First-principles data

DFT (r2SCAN) gives hexagonal lead selenide (#194) a density of 6.595 g/cm³, a mean nearest-neighbor separation of 2.988 Å, an a of 5.176 Å, a length of lattice vector c of 6.212 Å and an average distance from the Pb site to its 4 nearest neighbors of 3.018 Å. When PbSe (NaCl type, Fm-3m) is measured, the density is 8.274 g/cm³ (300 K).
DFT (r2SCAN) gives Hg3SeTe2 (Imm2) a density of 7.725 g/cm³, a mean nearest-neighbor separation of 2.741 Å, an a of 4.570 Å, a b-axis lattice constant of 13.70 Å, a length of lattice vector c of 6.426 Å and an average distance from the Hg site to its 4 nearest neighbors of 2.794 Å.
DFT (PBEsol) predicts that trigonal Cd3STe2 (#156) has a density of 5.590 g/cm³, a mean nearest-neighbor separation of 2.667 Å, an a of 4.436 Å, a length of lattice vector c of 10.88 Å and an average distance from the Cd site to its 4 nearest neighbors of 2.723 Å.
DFT (r2SCAN) predicts that cubic zirconium vanadium carbide Zr3VC4 (#221) ((110) biaxial strain, ε = -1%) has a density of 6.465 g/cm³, a mean nearest-neighbor separation of 2.276 Å, a shortest Zr–neighbor distance in the first coordination shell of 2.276 Å, a first-shell Zr bond distance (max.) of 2.293 Å and an out-of-plane strain ε_⊥ for the (110) orientation of 0.520 %.
DFT-LDA gives CdSnSeTe (Pmm2) a density of 6.791 g/cm³, a mean nearest-neighbor separation of 2.801 Å, an a of 4.297 Å, a b-axis lattice constant of 5.709 Å, a length of lattice vector c of 4.364 Å and an average distance from the Sn site to its 4 nearest neighbors of 2.918 Å.
DFT (PBEsol) predicts that orthorhombic Cu-Sn-Al compound CuSnAl (#69) has a density of 6.651 g/cm³, a mean nearest-neighbor separation of 2.675 Å, an a of 5.213 Å, a b-axis lattice constant of 8.939 Å, a length of lattice vector c of 8.969 Å and an average distance from the Sn site to its 15 nearest neighbors of 3.101 Å.
PBE+D3(BJ) gives hexagonal La2Si3O9 (#176) a density of 4.134 g/cm³, a mean nearest-neighbor separation of 1.738 Å, an a of 6.788 Å, a length of lattice vector c of 10.19 Å and an average distance from the La site to its 3 nearest neighbors of 2.381 Å.
DFT (PBE) gives cubic zinc telluride (#216) (ε_[001] = -0.8%, uniaxial) a density of 5.443 g/cm³, a mean nearest-neighbor separation of 2.674 Å, a shortest Te–neighbor distance in the first coordination shell of 2.674 Å, a first-shell Te bond distance (max.) of 2.674 Å and an average Poisson strain of 0.286 %. Experiment gives unstrained ZnTe (zincblende, F-43m) a density of 5.636 g/cm³.
PBE+D3(BJ) predicts that NbSnS3Se (P3m1) has a density of 5.047 g/cm³, a mean nearest-neighbor separation of 2.540 Å, an a of 3.528 Å, a length of lattice vector c of 11.81 Å and an average distance from the Nb site to its 6 nearest neighbors of 2.559 Å.
PBE+D3(BJ) predicts that monoclinic Sn4SeTe7 (#6) has a density of 6.616 g/cm³, a mean nearest-neighbor separation of 2.938 Å, an a of 7.114 Å, a b-axis lattice constant of 4.241 Å, a length of lattice vector c of 12.04 Å and an interaxial angle β in the conventional cell of 91.11 deg.
DFT (PBE) gives orthorhombic strontium hafnium fluoride Sr3HfF10 (#47) a density of 5.376 g/cm³, a mean nearest-neighbor separation of 2.329 Å, an a of 3.823 Å, a b-axis lattice constant of 6.698 Å, a length of lattice vector c of 7.616 Å and a mean radius of the first coordination shell around the strontium site of 2.699 Å.
PBE+D3(BJ) gives monoclinic Zr4Se3S5 (#8) a density of 4.606 g/cm³, a mean nearest-neighbor separation of 2.580 Å, an a of 12.72 Å, a b-axis lattice constant of 7.348 Å, a length of lattice vector c of 5.879 Å and an interaxial angle β in the conventional cell of 90.36 deg.
DFT (PBEsol) gives rhombohedral silver tantalate (#167) a density of 9.347 g/cm³, a mean nearest-neighbor separation of 2.066 Å, an a of 5.477 Å, a length of lattice vector c of 13.82 Å and an average distance from the Ag site to its 6 nearest neighbors of 2.590 Å. Measurements on AgTaO3 (perovskite type) find a density of 9.244 g/cm³ (X-ray cell volume).
DFT (r2SCAN) gives orthorhombic ruthenium palladium iridium silicide RuPd2Ir3Si3 (#38) a density of 12.70 g/cm³, a mean nearest-neighbor separation of 2.392 Å, an a of 3.779 Å, a b-axis lattice constant of 10.54 Å, a length of lattice vector c of 6.401 Å and an average distance from the Ir site to its 12 nearest neighbors of 2.721 Å.
DFT (PBE) predicts that ScAl3N4 (Pm-3m) has a density of 4.024 g/cm³, a mean nearest-neighbor separation of 2.109 Å, an a of 4.218 Å and an average distance from the Al site to its 6 nearest neighbors of 2.109 Å.
DFT (r2SCAN) gives rhombohedral indium oxide a density of 7.189 g/cm³, a mean nearest-neighbor separation of 2.134 Å, an a of 5.518 Å, a length of lattice vector c of 14.59 Å and a min. NN distance for In of 2.134 Å. When it is measured, the density is 7.311 g/cm³ (hexagonal) and a = 5.49, c = 14.52 Å (corundum type).